Simulation summary

Crystal & Space group & System & Functional & Remark & Nearest-neighbor La-N distance (charge state +3) [Å] & Δr(La) from the lattice site, q = +3 [Å] & Nearest-neighbor La-N distance (charge state +1) [Å] & Δr(La) from the lattice site, q = +1 [Å] & Nearest-neighbor La-N distance (charge state 0) [Å] & Δr(La) from the lattice site, q = 0 [Å] \\
\hline
Si2CN4 & Aea2 & La on Si's site & HSE06 hybrid DFT & this charge state isn't settled & 2.30 & 2.35 & 2.30 & 1.47 & 2.31 & 1.30 \\